DFT results

formula & case & method & remark & result \\
\hline
non-crystalline SiCN hydrogenated to 21 at.% H (cell formula Si$_{46}$N$_{32}$C$_{26}$H$_{28}$) & one CH4 molecule, at one cell's bottleneck, in a ring of 10 Si, 6 C and 4 N atoms, centred 1.82 Å from the nearest atom of the undisturbed glass, closest contact H to H 1.73 Å, at the transition state & r2SCAN+rVV10 & the glass is a bond-switching model; for the intact gas, which may also react with the glass & net charge of the molecule from Bader analysis -0.01 e; longest molecular bond length 1.091 Å; maximum host-atom displacement 0.40 Å; strain energy stored in the glass 0.41 eV \\
Sn solute at the Σ3 (112)[1$\bar{1}$0] STGB in fcc Ir & 1 solute atom per 0.72 nm² & RPBE & only its sign in r2SCAN was checked against measurements & free-surface minus interface segregation energy per solute atom (Rice-Wang, negative = embrittling), with the solute at its as-cleaved surface site -2.10 eV \\
otherwise H-passivated Si(001)-(2×1) surface & band of the antisymmetric Ge-H stretch of GeH3 bonded to Ge (2 modes per cell) at the reacting site after the step Ge2H6(g) → Ge2H5* + H* (at the two atoms of one dimer (bare Ge and bare Ge)), cell covering 2.4 square nanometres & DFT-PBEsol & the product may have lower forms & intensity-weighted centroid of the harmonic frequencies 2089 cm-1 \\
amorphous gallium-zinc oxide (1:5 Ga:Zn) & O atom (bonded to 4 Zn; 3.57 Å from the defect) at interstitial H (charge -1; as a hydroxyl; nearest metals Zn at 2.4 Å, Ga at 2.4 Å, Zn at 2.5 Å, Zn at 2.7 Å and Zn at 2.7 Å) & HSE06 on r2SCAN geometries & such values missed their lab check; a learned potential made the glass; metals trap two of the electrons, and in HSE06 such forms are almost never as stable as charge +1; includes a lasting rearrangement of the glass; the sign means little, as η is near 1 & ¹⁷O NMR quadrupolar coupling parameter C_Q -1.28 MHz \\